First-principles data

tetragonal LiCuAg₂ZrSe₄ (space group P4̄2m) by HSE06 (remark: doubtful: the cell and its end members may not have kept one structure) => enthalpy of mixing ΔH_mix from the P4̄3m end members LiAg₃ZrSe₄ and LiCu₃ZrSe₄ -8.561 meV/atom
tetragonal LiCu₂AgZrSe₄ (space group P4̄2m) by WC (remark: doubtful: it includes the strain energy of another functional's geometry) => enthalpy of mixing ΔH_mix from the P4̄3m end members LiAg₃ZrSe₄ and LiCu₃ZrSe₄ -18.20 meV/atom